Ga1 In1 La1 Y1, (110)-oriented film, thickness ≈ 8 Å
functional: r²SCAN
work function φ: 3.45 eV

Pt2PdB (Cmcm), (100) surface, 5.1 Å film
functional: GGA-PBEsol
work function φ: 5.19 eV

Cu4 Sc3 Si2 (P-62m, hexagonal), (10-10) surface, 5.5 Å thick layer
functional: HSE
work function φ: 3.44 eV

Ir2 Mg1 Nb2 (P4/mbm, tetragonal), (1 0 0) surface, 3.8 Å thick layer
functional: r2SCAN+SOC
work function φ: 4.24 eV

Ga2 Mo1 Ti3 (P4/mmm, tetragonal), (1 1 0) surface, 6.8 Å thick layer
functional: r2SCAN+SOC
work function φ: 4.52 eV

Ti4Nb4Rh (I4/mmm), (110) surface, 13.6 Å film
functional: rev-vdW-DF2
work function φ: 4.89 eV

Fe6 Ge6 Mg1 (P6/mmm, hexagonal), (10-11) surface, 11.3 Å thick layer
functional: r²SCAN
remark: doubtful
work function φ: 4.51 eV

As1 Ir1 Te1 (Pmn2_1, orthorhombic), (1 0 0) surface, 17.7 Å thick layer
functional: TM
work function φ: 4.84 eV

Ga2Al3O8 (C2/m), (110) surface, 14.5 Å film
functional: HSE
work function φ: 7.13 eV

Pd7InGe2 (I4/mmm), (100) surface, 6.0 Å film
functional: GGA-PBEsol
work function φ: 4.81 eV

Fe1 Se2 Tl1 (C2/m, monoclinic), (1 0 0) surface, 10.3 Å thick layer
functional: N12
remark: not the ground state; doubtful
work function φ: 3.66 eV

Fe4 Ni1 Pt1 (Pmmm, orthorhombic), (1 1 0) surface, 6.2 Å thick layer
functional: r²SCAN
remark: doubtful
work function φ: 4.72 eV

Au1 Pd2 Si4 (R-3m, rhombohedral), (10-11) surface, 10.0 Å thick layer
functional: GGA-PBEsol
work function φ: 4.86 eV

Hf2TiCrN4 (I-4m2), (100) surface, 6.6 Å film
functional: HSE
work function φ: 2.38 eV

alpha-NbPt3, (1 0 0) surface, 9.1 Å thick layer
functional: r2SCAN+SOC
work function φ: 5.06 eV

LaZnAl (C2/m), (110) surface, 15.8 Å film
functional: GGA-PBEsol
work function φ: 3.21 eV